First-principles data

Q: What does r2SCAN+U and HSE06 give for monoclinic strontium manganese hafnium nitride SrMnHfN3 (space group P2_1/m, no. 11)?
A: The wavenumber ν̃ of the most intense IR line is 266 cm⁻¹, the IR intensity of the most intense mode is 1541 km/mol, the total intensity of the IR-active modes is 7875 km/mol and the frequency of the highest polar LO mode is 773 cm⁻¹.

Task: estimate the r2SCAN+U and HSE06 result for BiCrO4 (space group Cmcm).
Answer: wavenumber ν̃ of the most intense IR line 846 cm⁻¹, IR intensity of the most intense mode 2193 km/mol, total intensity of the IR-active modes 6739 km/mol and frequency of the highest polar LO mode 987 cm⁻¹

Q: What does r2SCAN give for rhombohedral barium fluosilicate (space group R-3m, no. 166)?
A: The wavenumber ν̃ of the most intense IR line is 703 cm⁻¹, the IR intensity of the most intense mode is 1310 km/mol, the total intensity of the IR-active modes is 2616 km/mol and the frequency of the highest polar LO mode is 823 cm⁻¹.

Q: What does r2SCAN give for rhombohedral zinc beryllium sulfide ZnBeS2 (space group R3m, no. 160)?
A: The wavenumber ν̃ of the most intense IR line is 443 cm⁻¹, the IR intensity of the most intense mode is 988 km/mol, the total intensity of the IR-active modes is 1841 km/mol and the frequency of the highest polar LO mode is 633 cm⁻¹.

Task: estimate the r2SCAN result for wurtsalt ZnZrN2.
Answer: wavenumber ν̃ of the most intense IR line 271 cm⁻¹, IR intensity of the most intense mode 5065 km/mol, total intensity of the IR-active modes 6916 km/mol and frequency of the highest polar LO mode 735 cm⁻¹

Task: estimate the r2SCAN result for KF (space group Fm-3m).
Answer: wavenumber ν̃ of the most intense IR line 193 cm⁻¹, IR intensity of the most intense mode 293 km/mol, total intensity of the IR-active modes 293 km/mol and frequency of the highest polar LO mode 324 cm⁻¹
In the lab, it shows a zone-centre LO phonon of 326 cm⁻¹ (cubic).

Task: estimate the r2SCAN+rVV10 and r2SCAN result for orthorhombic arsenic dioxide (space group Pnma, no. 62).
Answer: wavenumber ν̃ of the most intense IR line 736 cm⁻¹, IR intensity of the most intense mode 592 km/mol, total intensity of the IR-active modes 2112 km/mol and frequency of the highest polar LO mode 967 cm⁻¹

Task: estimate the r2SCAN result for monoclinic LaWBO6 (space group P2_1, no. 4).
Answer: wavenumber ν̃ of the most intense IR line 1396 cm⁻¹, IR intensity of the most intense mode 1428 km/mol, total intensity of the IR-active modes 8566 km/mol and frequency of the highest polar LO mode 1466 cm⁻¹

Q: What does r2SCAN give for Sr9Cu2Zn4O14 (space group C2/m)?
A: The wavenumber ν̃ of the most intense IR line is 260 cm⁻¹, the IR intensity of the most intense mode is 2485 km/mol, the total intensity of the IR-active modes is 15150 km/mol and the frequency of the highest polar LO mode is 676 cm⁻¹.

Task: estimate the r2SCAN+rVV10 and r2SCAN result for monoclinic Ge7F16 (space group Cc, no. 9).
Answer: wavenumber ν̃ of the most intense IR line 443 cm⁻¹, IR intensity of the most intense mode 462 km/mol, total intensity of the IR-active modes 8960 km/mol and frequency of the highest polar LO mode 640 cm⁻¹

Q: What does r2SCAN give for orthorhombic scandium aluminum oxide Sc3AlO6 (space group Cmc2_1, no. 36)?
A: The wavenumber ν̃ of the most intense IR line is 290 cm⁻¹, the IR intensity of the most intense mode is 975 km/mol, the total intensity of the IR-active modes is 9564 km/mol and the frequency of the highest polar LO mode is 848 cm⁻¹.

Task: estimate the r2SCAN+U and HSE06 result for iron orthovanadate-II.
Answer: wavenumber ν̃ of the most intense IR line 643 cm⁻¹, IR intensity of the most intense mode 1962 km/mol, total intensity of the IR-active modes 7350 km/mol and frequency of the highest polar LO mode 1014 cm⁻¹

Q: What does r2SCAN+U and HSE06 give for triclinic rhodium titanium fluoride RhTiF6 (space group P-1, no. 2)?
A: The wavenumber ν̃ of the most intense IR line is 503 cm⁻¹, the IR intensity of the most intense mode is 1349 km/mol, the total intensity of the IR-active modes is 4410 km/mol and the frequency of the highest polar LO mode is 737 cm⁻¹.

Q: What does r2SCAN give for BaV2O6 (space group C2/m)?
A: The wavenumber ν̃ of the most intense IR line is 836 cm⁻¹, the IR intensity of the most intense mode is 1997 km/mol, the total intensity of the IR-active modes is 8715 km/mol and the frequency of the highest polar LO mode is 1040 cm⁻¹.

Q: What does r2SCAN+U and HSE06 give for NiCr2TiO6 (space group R3)?
A: The wavenumber ν̃ of the most intense IR line is 461 cm⁻¹, the IR intensity of the most intense mode is 2152 km/mol, the total intensity of the IR-active modes is 9933 km/mol and the frequency of the highest polar LO mode is 755 cm⁻¹.

Q: What does r2SCAN+rVV10 and r2SCAN give for monoclinic barium strontium aluminum arsenide Ba2SrAl2As4 (space group C2/m, no. 12)?
A: The wavenumber ν̃ of the most intense IR line is 245 cm⁻¹, the IR intensity of the most intense mode is 722 km/mol, the total intensity of the IR-active modes is 2960 km/mol and the frequency of the highest polar LO mode is 376 cm⁻¹.